DFT results

At the DD-r2SCAN level, Au on Si's site in 4H-SiC (P63mc) (on the hexagonal site of Si, net spin 2 μB at charge +1 and 3 μB at charge 0) shows a transition level above valence band (+1/0) of 0.59 eV and a transition level below conduction band (+1/0) of 2.92 eV.
At the rev-vdW-DF2 level, niobium atom replacing tungsten in a free-standing WSi2N4 monolayer (remark: a carrier spreads over the cell; such values missed their lab check) shows a transition level above valence band (0/-1) of 0.44 eV, a transition level below conduction band (0/-1) of 1.64 eV and a transition level relative to the vacuum level (0/-1) of -4.91 eV.